Computed values

Nb$_{2}$Mn$_{5}$AlB$_{2}$ in No. 127 | r²SCAN | formation energy -0.31 eV/atom
BaInGa2 in Pnma | r²SCAN | formation energy -0.53 eV/atom
Sr$_{2}$Fe$_{3}$Sb(PO$_{4}$)$_{6}$ in No. 146 | r2SCAN+U | formation energy -2.46 eV/atom
Li$_{4}$PdP$_{2}$S$_{8}$ in No. 2 | r²SCAN | formation energy -0.86 eV/atom